DFT results

compound & symmetry & system & functional & remark & result \\
\hline
LaInAl & Pnma, orthorhombic & neutral In-on-La antisite defect, 24-atom supercell, elemental reference states & DFT-r2SCAN & - & ΔE_f 2.15 eV \\
Li2TaO3 & C2/m, monoclinic & - & DFT-PBEsol & without LO-TO splitting & highest optical phonon frequency at Γ 681 1/cm \\
SrHfPt & P4/nmm, tetragonal & - & DFT-PBEsol & - & K_0 61 GPa \\
Mg3Y3CuSi2(10-10) & P-62m, hexagonal & 6.2 Å slab & DFT-r2SCAN & - & average nearest-neighbor distance 2.771 Å; film thickness (nucleus to nucleus) 5.022 Å; minimum interatomic distance 2.685 Å \\
Y2TaNbSe8 & C2 & - & DFT-r2SCAN & - & heat of formation -1.30 eV atom⁻¹ \\
ordered Hf0.5Zr0.5Ga3 & P4/mmm, tetragonal & - & DFT-r2SCAN & - & density of electronic states g(E) within roughly 0.4 eV on either side of the Fermi level 0.377 states/eV per atom \\
Y2Pt2Bi & P4/mbm, tetragonal & neutral Y-on-Pt antisite defect, 30-atom supercell, elemental reference states & r²SCAN+SOC & doubtful: it includes the strain energy of another functional's geometry & ΔE_f 2.54 eV \\
Y10Ga3Bi3 & P-62m & Zr substituting for Y (next to 3 Bi, 2 Ga and 10 Y), 1 in 20 & DFT-PBEsol & - & ΔE_sub 0.79 eV \\
BaAg2GeSe3S & Cm, monoclinic & - & DFT-PBEsol & doubtful: the cell and its end members may not have kept one structure & formation energy referenced to the I-42m phases of BaAg2GeS4 and BaAg2GeSe4 4.120 meV/atom \\
PtSeTe & C2/m, monoclinic & substitutional In impurity at the Pt site (next to 6 Se), doped with 8.33% indium & r²SCAN+D3(BJ) & - & lattice constant a 12.64 Å; unit-cell parameter b 3.899 Å; lattice parameter c 12.46 Å; average of the 6 shortest interatomic distances from the doping site 2.722 Å; lattice volume change on a per-atom basis 1.790 % \\
Ca3ZnO & R-3m, rhombohedral & substitutional F impurity at the O site, 1 out of 7 & DFT-PBEsol & - & density of electronic states g(E) within roughly 0.4 eV on either side of the Fermi level 0.632 states/eV per atom \\
ZrNi2Al5(100) & I4/mmm, tetragonal & 4.0 Å slab & r²SCAN+SOC & - & work function φ 4.33 eV \\